DFT results

Calculations on CsK2RbAu2P2 (space group Pm) (+2% biaxial strain in the (001) plane) with LDA yield a calculated band gap of 0.84 eV.
Calculations on tetragonal Cd2Ca7SrBa2 (space group #107) with HSE06 yield a calculated band gap of 0.00 eV.
Calculations on trigonal Zn5MgS4Se2 (space group #156) (+1% biaxial strain in the (0001) plane) with optPBE-vdW yield a calculated band gap of 1.44 eV.
With PBEsol, we obtain for tetragonal zirconium(IV) oxide (space group #137) (+4.5% shear strain between [100] and [001]) a calculated band gap of 3.98 eV. As measured, unstrained ZrO2 (tetragonal, P42/nmc) has a band gap of 5.8 eV.